| Formula | Functional | Adatom energy at the step bottom relative to the terrace [eV] |
|---|---|---|
| one Fe adatom at the triangular-microfaceted B step of the Rh(111) surface | RPBE | -0.651 |